At the DFT-PBE level, Sc2InAlN4 (Cmmm) (-2% uniaxial strain along [100]) shows a calculated min. direct gap of 0.888 eV.
According to RPBE, CuGa$_2$ (P4/mmm, #123) (on the lattice of Al2Cu) has a D(E) averaged from about 0.2 eV below to about 0.2 eV above E$_F$ of 0.343 states/eV per atom and a mean magnitude of the group velocity on the Fermi surface of 10.77 10⁵ m/s.
At the rev-vdW-DF2 level, TaMoS4 (P-6m2) (remark: without LO-TO splitting) shows a highest Γ-point phonon frequency of 446 cm^-1.
According to DFT (r2SCAN), AlGaP$_2$ (P4/mmm, #123) has a D(E) averaged from about 0.2 eV below to about 0.2 eV above E$_F$ of 0.462 states/eV per atom and a mean magnitude of the group velocity on the Fermi surface of 5.787 10⁵ m/s.